## CaCl2 (Fm-3m)
PBE+SOC results
computed smallest direct gap: 4.844 eV
expt.: CaCl2 (Pnnm): band gap = 10.5 eV (single crystal, XPS and quantum yield)